We ran ωB97X-D3(BJ) on the gas-phase protolysis RhCl3F3 + HCl → RhCl4F2 + HF (remark: a ground state's spin is unsure; a species has a lower, rearranged form) and found that its Rh-F distance (reacting bond in the first reactant) is 1.86 Å, its Rh-F Mayer bond order (reacting bond in the first reactant) is 0.82 and its Hirshfeld charge on the Rh in the first reactant is 0.69 e.